Within r2SCAN, tantalum nitride (P-6m2) (WC-type, uniaxial tension along [2-1-13], other stress components relaxed) is found to have an interatomic distance of the most elongated Ta-N neighbor pair at 0% strain in tension of 2.226 Å, an interatomic distance of the most elongated Ta-N neighbor pair at 1% strain in tension of 2.244 Å, an interatomic distance of the most elongated Ta-N neighbor pair at 2.5% strain in tension of 2.272 Å, an interatomic distance of the most elongated Ta-N neighbor pair at 5% strain in tension of 2.320 Å, an interatomic distance of the most elongated Ta-N neighbor pair at 7.5% strain in tension of 2.370 Å and an interatomic distance of the most elongated Ta-N neighbor pair at 10% strain in tension of 2.420 Å.